[GGA-PBEsol] Hf2 O9 Pb3 Zr1 in Cm: average distance from the Hf site to its first coordination shell = 2.080 angstrom
[GGA-PBE] Ag1 Hf2 O6 Sb1 in R3 (remark: doubtful: the result may have an error that comes from the set-up or the analysis): average distance from the Hf site to its first coordination shell = 2.070 angstrom
[GGA-PBE] Ge1 Hf3 O8 in Cm: average distance from the Hf site to its first coordination shell = 2.060 angstrom